Simulation summary

Task: estimate the r²SCAN+rVV10 result for K2Cu5Te5 (Cmcm).
Answer: magnetization M 0.00 μB per atom

Task: estimate the r²SCAN result for K4As2Se5 (Cm, monoclinic).
Answer: magnetization M 0.00 μB per atom

Task: estimate the r²SCAN result for Sr3GeO5 (I4/mcm, tetragonal).
Answer: magnetization M 0.00 μB per atom

Task: estimate the r²SCAN+rVV10 result for Ag8In7WTe8Se8 (C2, monoclinic).
Answer: magnetization M 0.00 μB per atom

Task: estimate the r²SCAN result for ordered Sr0.5Ca0.5O2 (P4/mmm, tetragonal).
Answer: magnetization M 0.00 μB per atom

Task: estimate the r²SCAN result for LaMg4Pd2 (P4_2/mnm, tetragonal).
Answer: magnetization M 0.00 μB per atom

Task: estimate the r²SCAN+D4 result for Au2O(SeO3)2 (Pba2).
Answer: magnetization M 0.00 μB per atom

Task: estimate the r²SCAN result for La3BeSi3 (Imm2, orthorhombic) (remark: the magnetic order is undecided).
Answer: magnetization M 0.00 μB per atom

Task: estimate the r²SCAN result for Bi16GaSn15O56 (P-1, triclinic) (remark: the magnetic order is undecided).
Answer: magnetization M 0.01 μB per atom

Q: What does r²SCAN give for antifluorite magnesium stannide?
A: The magnetization M is 0.00 μB per atom.

Task: estimate the r²SCAN+rVV10 result for Ag3Sb4Te8 (P2/m, monoclinic).
Answer: magnetization M 0.01 μB per atom

Q: What does r²SCAN give for Sr2IrSi (R3m)?
A: The magnetization M is 0.00 μB per atom.

Q: What does r²SCAN+U give for Li2NiSnO4 (P2/m, monoclinic)?
A: The magnetization M is 0.00 μB per atom.

Q: What does r²SCAN give for ordered Ba2CrW0.5Mo0.5O6 (R-3m, rhombohedral) (remark: the magnetic order is undecided)?
A: The magnetization M is 0.20 μB per atom.

Task: estimate the r²SCAN+rVV10 result for silver bismuth tungstate (C2/m, monoclinic).
Answer: magnetization M 0.00 μB per atom

Q: What does r²SCAN give for SmCuAl (P-62m, hexagonal) (remark: 4f moments left out)?
A: The magnetization M is 0.00 μB per atom.

Q: What does HSE06 give for NbVO4 (Pbcn, orthorhombic)?
A: The magnetization M is 0.17 μB per atom.

Task: estimate the r²SCAN result for marcasite-type ruthenium ditelluride.
Answer: magnetization M 0.00 μB per atom

Task: estimate the r²SCAN result for Y10C3Sb4 (I4/mmm, tetragonal).
Answer: magnetization M 0.00 μB per atom

Task: estimate the r²SCAN result for elpasolite (dipotassium sodium hexafluoroaluminate).
Answer: magnetization M 0.00 μB per atom

Task: estimate the r²SCAN result for NiCu8 (I4/mmm).
Answer: magnetization M 0.00 μB per atom

Task: estimate the r²SCAN+rVV10 result for YMnIr (Pnma, orthorhombic).
Answer: magnetization M 0.00 μB per atom

Q: What does r²SCAN give for Tc3Ni7 (C2/m, monoclinic)?
A: The magnetization M is 0.00 μB per atom.

Q: What does HSE06 give for Ag2BeGeS4 (I-42m)?
A: The magnetization M is 0.00 μB per atom.

Q: What does r²SCAN give for Co20Ga3B6 (Fm-3m, cubic)?
A: The magnetization M is 0.81 μB per atom.

Task: estimate the r²SCAN result for Ba3La4O9 (R3).
Answer: magnetization M 0.00 μB per atom

Task: estimate the r²SCAN result for ZrFeIr (Imma, orthorhombic).
Answer: magnetization M 0.00 μB per atom

Task: estimate the r²SCAN+rVV10 result for Ta5S2 (I4/mmm, tetragonal).
Answer: magnetization M 0.00 μB per atom

Task: estimate the vdW-DF-cx result for Pd3Se4 (R-3m, rhombohedral).
Answer: magnetization M 0.00 μB per atom

Q: What does r²SCAN give for Mn2Pt5Al (Pbam, orthorhombic) (remark: the magnetic order is undecided)?
A: The magnetization M is 0.00 μB per atom.

Task: estimate the r²SCAN result for Ba3Bi2O8 (R-3m).
Answer: magnetization M 0.00 μB per atom

Q: What does r²SCAN give for In24VAs7O56 (C2, monoclinic)?
A: The magnetization M is 0.00 μB per atom.